Computed values

HISS gives LaU3As4 [Pm-3m] a calculated band gap of 0.0 eV.
DFT (r2SCAN) predicts that Al2Ga4PSb4As [P1, no. 1] has a calculated band gap of 0.7 eV.